We ran r2SCAN+rVV10 on In substituting for Pb in Rb4PbBr6 [R-3c] (1 in 4) and found that its substitution energy is 0.85 eV.
We ran PBEsol on $\mathrm{Al_{Ni}}$ in Pd$_5$Ni$_2$ [No. 139] (substituted fraction x = 1/10) and found that its substitution energy is -2.23 eV.